Simulation summary

Zn4TeSe2S (I-42m)
functional: HSE06+D3
calculated band gap: 2.5 eV

Rh2UO6 (P42/mnm), (103) surface
functional: r2SCAN meta-GGA
surface energy γ: 1.6 J/m2